alpha-Al2O3 [R-3c], C_{O}-Ca_{Al} pair, charge -1, spin 1, about C1 symmetry, nucleus: Ca with 5 O at 2.07 to 2.34 Å and 1 C at 2.34 Å, part of the defect, 2.34 Å from the atom with the most spin by PBEsol on HSE06 geometries → quadrupole coupling eQVzz/h of ⁴³Ca -4.67 MHz, net spin on the atom (in its Voronoi cell) 0.063 electrons
HCOOH on CH3/Ru(0001) at a precoverage of 5.9 CH3/nm², surface cell area 1.02 nm² by rev-vdW-DF2 (remark: this method missed its lab check on clean surfaces) → adsorption energy (negative if bound) -0.70 eV, change in adsorption energy from the clean surface (positive if weaker) 0.14 eV
hydroxylated monoclinic HfO2(-111) with 2.3 terminal OH, 2.3 bridging OH and 2.3 H2O per nm², reaction O-H* + SiH2(NEt2)2 → O-SiH2(NEt2)* + HNEt2 (first ligand exchange), 1.31 nm² surface cell by r²SCAN+rVV10 → zero-point correction to the adsorption energy before reaction 0.02 eV
wurtzite GaN [P63mc], Li on Ga's site next to P on N's site, charge -1, spin 1/2, about C3v symmetry, nucleus: Ga with 4 N at 1.90 to 1.97 Å and 1 Li at 2.69 Å, 4.7 Å from the atom with the most spin, mean of 3 alike by PBEsol on HSE06 geometries (remark: the isotropic part lacks core polarization) → isotropic ⁶⁹Ga hyperfine coupling a 3.18 MHz, axial ⁶⁹Ga hyperfine coupling b (A∥ = a + 2b) 3.97 MHz
HfC [Fm-3m], point defect Cl_{i}, Cl on the C site with the host atom pushed off it, p(HCl) = p(H2) = 1 bar, assuming no compound formation by PBEsol on rescaled r²SCAN geometries (remark: not checked against measurements) → log10 of the solubility in Cl atoms per host atom (100 °C) -74.3, log10 of the solubility in Cl atoms per host atom (400 °C) -43.1, log10 of the solubility in Cl atoms per host atom (800 °C) -28.5
free-standing La2O3 (0001) thin film of 4 cation layers (hexagonal, P-3m1), 2 F for each of 1 O removed from each face per 53 Å² cell, 2×2, Miller indices referred to a 3.9 × 3.9 × 6.1 Å cell by r²SCAN+rVV10 (remark: not checked against measurements; it may have no barrier to the lower form; only metastable) → effective coordination number in cation layer 1 (counted from the face with the higher vacuum level) 5.4, effective coordination number in cation layer 2 (counted from the face with the higher vacuum level) 5.8, effective coordination number in cation layer 3 (counted from the face with the higher vacuum level) 5.8, effective coordination number in cation layer 4 (counted from the face with the higher vacuum level) 5.2
amorphous In-Ga oxide (In:Ga = 1:1), Ga atom (with a share of the trapped electrons; neighbours O at 1.91, 1.92 and 1.94 Å; nearest metal In at 2.69 Å; 1.72 Å from the defect) at an O vacancy holding one H (charge -1; as H on metal; the missing O was bonded to 3 In and 1 Ga; nearest metals In at 1.6 Å, Ga at 1.7 Å, In at 2.4 Å, In at 2.4 Å and Ga at 3.6 Å) by LAK on r²SCAN geometries (remark: such values missed their lab check; a learned potential made the glass; metals trap two of the electrons, and in HSE06 such forms are almost never as stable as charge +1) → quadrupole coupling C_Q of ⁷¹Ga -16.9 MHz, field-gradient asymmetry η 0.74
dissociation of adsorbed H2O into adsorbed OH and H on I-precovered Mo(110) (6.2 I atoms per nm²), surface cell area 1.12 nm² by harmonic transition-state theory on rev-vdW-DF2 (remark: this method missed its lab check on clean surfaces' barriers; any barrier to entering the layer is left out) → log10 of the reaction probability per collision from the gas (300 °C, if the layer doesn't block it) -3.1
gas-phase abstraction MoCp2Cl2 + H → MoCp2Cl + HCl by ωB97X-D3(BJ) → Hirshfeld charge on the Mo in the first product 0.41 e, H-Cl distance (new bond in the second product) 1.28 Å, H-Cl Mayer bond order (new bond in the second product) 0.99
indium zinc oxide (amorphous, 5 In per 1 Zn), O atom (bonded to 4 In; 2.98 Å from the defect) at interstitial H (charge -1; as a hydroxyl; nearest metals In at 2.6 Å, In at 2.6 Å, In at 2.7 Å, Zn at 2.9 Å and In at 2.9 Å) by LAK on r²SCAN geometries (remark: such values missed their lab check; a learned potential made the glass; it may ionize in a larger cell; metals trap two of the electrons, and in HSE06 such forms are almost never as stable as charge +1; includes a lasting rearrangement of the glass) → quadrupole coupling C_Q of ¹⁷O -1.73 MHz
P21/c ZrO2 with 18.8% of the cations replaced by Pr, charge-balanced by O vacancies at 4.69% site concentration, zero external stress, random alloy modelled by one Zr26Pr6O61 SQS by r²SCAN+rVV10 → monoclinic angle 97.1 degrees, volume per cation site 36.64 Å³
a-InGaZnO (In:Ga:Zn = 2:2:1), O atom (neighbours Zn at 1.96 Å (which has 4 O), Zn at 1.97 Å (4 O), In at 2.18 Å (6 O), In at 2.23 Å (5 O)), pristine, quenched model 5, 1 eV broadening, energies calibrated against the measured ZnO peak by LAK with a full core hole on r²SCAN geometries (remark: such values missed their lab check; a learned potential made the glass) → onset of the O K-edge absorption (where the cross-section reaches 0.25 Mb) 532.02 eV, centroid of the O K-edge absorption (over 528 to 548 eV) 538.31 eV, peak energy of the O K-edge absorption (1st of 2 peaks) 533.8 eV, peak energy of the O K-edge absorption (2nd of 2 peaks) 536.1 eV